{"compound": "rhombohedral LiTi2(AsO4)3", "space_group": "R-3c, rhombohedral", "method": "r2SCAN meta-GGA", "electron density of states mass [m_e]": 3.8, "effective density of conduction states at 300 K [per cm³]": 1.9e+20, "distance to the next conduction band [eV]": 0.16, "hole mass [m_e]": 2.3, "hole density of states mass [m_e]": 2.6, "effective density of valence states at 300 K [per cm³]": 1.1e+20}
{"compound": "GeSiO4", "space_group": "I-4", "method": "r2SCAN meta-GGA", "electron density of states mass [m_e]": 0.54, "effective density of conduction states at 300 K [per cm³]": 9.9e+18, "distance to the next conduction band [eV]": 3.78, "hole mass [m_e]": 14, "hole density of states mass [m_e]": 33, "effective density of valence states at 300 K [per cm³]": 4.8e+21}
{"compound": "triclinic C20H28N6O6", "space_group": "P-1, triclinic", "method": "r2SCAN+rVV10", "electron density of states mass [m_e]": 3.2, "effective density of conduction states at 300 K [per cm³]": 1.4e+20, "distance to the next conduction band [eV]": 0.00, "hole mass [m_e]": 17, "hole density of states mass [m_e]": 11, "effective density of valence states at 300 K [per cm³]": 9.3e+20}
{"compound": "monoclinic CsLaSiO4", "space_group": "P21/m, monoclinic", "method": "r2SCAN meta-GGA", "electron density of states mass [m_e]": 0.69, "effective density of conduction states at 300 K [per cm³]": 1.4e+19, "distance to the next conduction band [eV]": 0.21, "hole mass [m_e]": 7.9, "hole density of states mass [m_e]": 18, "effective density of valence states at 300 K [per cm³]": 1.8e+21}
{"compound": "rhombohedral ZnZrF6", "space_group": "R-3, rhombohedral", "method": "r2SCAN meta-GGA", "electron density of states mass [m_e]": 8.0, "effective density of conduction states at 300 K [per cm³]": 5.7e+20, "distance to the next conduction band [eV]": 0.09, "hole mass [m_e]": 2.6, "hole density of states mass [m_e]": 12, "effective density of valence states at 300 K [per cm³]": 1.1e+21}
{"compound": "triclinic C12H14N2O2S2", "space_group": "P-1, triclinic", "method": "r2SCAN+rVV10", "electron density of states mass [m_e]": 12, "effective density of conduction states at 300 K [per cm³]": 1e+21, "distance to the next conduction band [eV]": 0.00, "hole mass [m_e]": 6.9, "hole density of states mass [m_e]": 8.1, "effective density of valence states at 300 K [per cm³]": 5.8e+20}
{"compound": "C13H13ClN4O6", "space_group": "P-1", "method": "r2SCAN+rVV10", "electron density of states mass [m_e]": 9.4, "effective density of conduction states at 300 K [per cm³]": 7.3e+20, "distance to the next conduction band [eV]": 0.00, "hole mass [m_e]": 9.7, "hole density of states mass [m_e]": 10, "effective density of valence states at 300 K [per cm³]": 8.4e+20}
{"compound": "monoclinic Sr2ZnPN", "space_group": "P21/m, monoclinic", "method": "r2SCAN meta-GGA", "electron density of states mass [m_e]": 2.3, "effective density of conduction states at 300 K [per cm³]": 8.7e+19, "distance to the next conduction band [eV]": 0.00, "hole mass [m_e]": 0.37, "hole density of states mass [m_e]": 0.80, "effective density of valence states at 300 K [per cm³]": 1.8e+19}
{"compound": "SrZr4(PO4)6", "space_group": "R-3", "method": "r2SCAN meta-GGA", "electron density of states mass [m_e]": 14, "effective density of conduction states at 300 K [per cm³]": 1.3e+21, "distance to the next conduction band [eV]": 0.03, "hole mass [m_e]": 21, "hole density of states mass [m_e]": 20, "effective density of valence states at 300 K [per cm³]": 2.2e+21}
{"compound": "Li4TiMoO6", "space_group": "C2", "method": "r2SCAN+U", "electron density of states mass [m_e]": 2.6, "effective density of conduction states at 300 K [per cm³]": 1.1e+20, "distance to the next conduction band of its spin [eV]": 0.67, "hole mass [m_e]": 9.8, "hole density of states mass [m_e]": 12, "effective density of valence states at 300 K [per cm³]": 1e+21}
{"compound": "monoclinic Tl3PmSb2S6", "space_group": "C2/m, monoclinic", "method": "r2SCAN+rVV10", "electron density of states mass [m_e]": 0.25, "effective density of conduction states at 300 K [per cm³]": 3.1e+18, "distance to the next conduction band [eV]": 0.95, "hole mass [m_e]": 0.99, "hole density of states mass [m_e]": 2.5, "effective density of valence states at 300 K [per cm³]": 1e+20}
{"compound": "tetragonal K3MoH8", "space_group": "I-42m, tetragonal", "method": "r2SCAN meta-GGA", "electron density of states mass [m_e]": 3.5, "effective density of conduction states at 300 K [per cm³]": 1.7e+20, "distance to the next conduction band of its spin [eV]": 1.61, "hole mass [m_e]": 36, "hole density of states mass [m_e]": 17, "effective density of valence states at 300 K [per cm³]": 1.7e+21}
{"compound": "monoclinic C6H5NO4S", "space_group": "P21/c, monoclinic", "method": "r2SCAN+rVV10", "electron density of states mass [m_e]": 7.7, "effective density of conduction states at 300 K [per cm³]": 5.4e+20, "distance to the next conduction band [eV]": 0.00, "hole mass [m_e]": 2.5, "hole density of states mass [m_e]": 4.6, "effective density of valence states at 300 K [per cm³]": 2.5e+20}
{"compound": "monoclinic C2H8N2", "space_group": "P21/c, monoclinic", "method": "r2SCAN+rVV10", "electron density of states mass [m_e]": 0.74, "effective density of conduction states at 300 K [per cm³]": 1.6e+19, "distance to the next conduction band [eV]": 0.91, "hole mass [m_e]": 2.3, "hole density of states mass [m_e]": 3.6, "effective density of valence states at 300 K [per cm³]": 1.7e+20}
{"compound": "GaPBr", "space_group": "R-3m", "method": "r2SCAN+rVV10", "electron density of states mass [m_e]": 0.70, "effective density of conduction states at 300 K [per cm³]": 1.5e+19, "distance to the next conduction band [eV]": 1.01, "hole mass [m_e]": 0.96, "hole density of states mass [m_e]": 1.7, "effective density of valence states at 300 K [per cm³]": 5.6e+19}
{"compound": "trigonal Rb3Ac(BO3)2", "space_group": "P-3m1, trigonal", "method": "r2SCAN meta-GGA", "electron density of states mass [m_e]": 0.50, "effective density of conduction states at 300 K [per cm³]": 8.9e+18, "distance to the next conduction band [eV]": 2.20, "hole mass [m_e]": 3.1, "hole density of states mass [m_e]": 4.6, "effective density of valence states at 300 K [per cm³]": 2.4e+20}
{"compound": "triclinic Na2GaTiCl6", "space_group": "P1, triclinic", "method": "r2SCAN+U+rVV10", "electron density of states mass [m_e]": 3.4, "effective density of conduction states at 300 K [per cm³]": 1.5e+20, "distance to the next conduction band of its spin [eV]": 0.03, "distance to the conduction bottom of the other spin [eV]": 0.62, "hole mass [m_e]": 2.3, "hole density of states mass [m_e]": 1.6}
{"compound": "monoclinic K3AgZr2Se6", "space_group": "C2/m, monoclinic", "method": "r2SCAN+rVV10", "electron density of states mass [m_e]": 2.3, "effective density of conduction states at 300 K [per cm³]": 8.5e+19, "distance to the next conduction band [eV]": 0.07, "hole mass [m_e]": 0.94, "hole density of states mass [m_e]": 2.2, "effective density of valence states at 300 K [per cm³]": 8.3e+19}
{"compound": "monoclinic RbHBrCl", "space_group": "Cm, monoclinic", "method": "r2SCAN+rVV10", "electron density of states mass [m_e]": 0.45, "effective density of conduction states at 300 K [per cm³]": 7.6e+18, "distance to the next conduction band [eV]": 1.46, "hole mass [m_e]": 2.9, "hole density of states mass [m_e]": 6.5, "effective density of valence states at 300 K [per cm³]": 4.2e+20}
{"compound": "orthorhombic FeTaO4", "space_group": "Pbcn, orthorhombic", "method": "r2SCAN+U", "electron density of states mass [m_e]": 5.8, "effective density of conduction states at 300 K [per cm³]": 3.5e+20, "distance to the next conduction band of its spin [eV]": 0.02, "hole mass [m_e]": 1.7, "hole density of states mass [m_e]": 2.3, "effective density of valence states at 300 K [per cm³]": 8.8e+19}
{"compound": "cubic CaSc2O4", "space_group": "Fd-3m, cubic", "method": "r2SCAN meta-GGA", "electron density of states mass [m_e]": 1.5, "effective density of conduction states at 300 K [per cm³]": 4.5e+19, "distance to the next conduction band [eV]": 0.00, "hole mass [m_e]": 1.9, "hole density of states mass [m_e]": 7.6, "effective density of valence states at 300 K [per cm³]": 5.3e+20}
{"compound": "monoclinic Ca4SbBr5", "space_group": "C2/m, monoclinic", "method": "r2SCAN+rVV10", "electron density of states mass [m_e]": 0.85, "effective density of conduction states at 300 K [per cm³]": 2e+19, "distance to the next conduction band [eV]": 0.62, "hole mass [m_e]": 0.67, "hole density of states mass [m_e]": 1.6, "effective density of valence states at 300 K [per cm³]": 5.3e+19}
{"compound": "orthorhombic NiInPaS3", "space_group": "Cmcm, orthorhombic", "method": "r2SCAN meta-GGA", "electron density of states mass [m_e]": 13, "effective density of conduction states at 300 K [per cm³]": 1.2e+21, "distance to the next conduction band [eV]": 0.00, "hole mass [m_e]": 3.3, "hole density of states mass [m_e]": 4.9, "effective density of valence states at 300 K [per cm³]": 2.7e+20}
{"compound": "monoclinic TlUGeO5", "space_group": "C2/c, monoclinic", "method": "r2SCAN+U", "electron density of states mass [m_e]": 5.4, "effective density of conduction states at 300 K [per cm³]": 3.1e+20, "distance to the next conduction band of its spin [eV]": 0.07, "hole density of states mass [m_e]": 28, "effective density of valence states at 300 K [per cm³]": 3.8e+21, "distance to the next valence band of its spin [eV]": 0.14}